DFT results

Calculations on Nb2W2S3Se4Te in Cm, No. 8 with GFN1-xTB (tight binding) yield a near-Fermi-level density of states (DOS, window half-width ≈ 0.4 eV) of 0.638 states/eV per atom.
With optB88-vdW, we obtain for the (11-20) surface of KLuF4 in R-3m (3.9 Å film) an E_vac − E_CBM of 1.57 eV.
Calculations on Sc3AlN4 in P-43m, No. 215 with DFT-PBE yield a theoretical density of 3.325 g/cm3, a mean nearest-neighbour (NN) spacing of 2.013 Å, a length of lattice vector a of 4.774 Å, a mean bond length at the Al site for 4-fold coordination of 1.957 Å and a mean bond length at the Sc site for 4-fold coordination of 2.107 Å.
Calculations on a (11-20)-oriented rhombohedral Al4C3 surface (5.0 Å film) with r²SCAN+D3(BJ) yield an E_vac − E_VBM of 4.77 eV.
Calculations on a (10-11)-oriented GaAlO3 surface in R-3, No. 148 (4.1 Å film) with DFT (LDA) yield an E_vac − E_VBM of 6.51 eV.
With DFT-PBE, we obtain for a (110)-oriented WGe2 surface in I4/mmm, No. 139 (11.7 Å film) (remark: doubtful: it includes the strain energy of another functional's geometry) a γ_surf of 1.64 J/m².
With optB88-vdW, we obtain for a (110)-oriented V2W3 surface in C2/m, No. 12 (12.3 Å film) a vacuum work function of 4.15 eV.
Calculations on a (11-20)-oriented InGaN2 surface in R3m, No. 160 (6.8 Å film) with DFT-PBE yield an E_vac − E_VBM of 5.35 eV.
With DFT-r2SCAN, we obtain for a 2D form of ZrSn2Se3S3 (remark: doubtful) an E_vac − E_VBM of 6.52 eV.
Calculations on a (010)-oriented PdNiGeSi surface in Pmn21, No. 31 (10.9 Å film) with DFT-r2SCAN yield a near-Fermi-level density of states (DOS, window half-width ≈ 0.2 eV) of 0.385 states/eV per atom.
With DFT (LDA), we obtain for the (111) surface of Ni in Fm-3m (9.9 Å film) a vacuum work function of 5.52 eV. In experiments on it, the work function is 5.24 eV (single crystal, (111) face, recommended from several methods).
With PW91, we obtain for V substituting for Si in CsCl-type SiRu in Pm-3m (1 in 16) (remark: doubtful: it includes the strain energy of another functional's geometry) a ΔE_sub of 0.53 eV.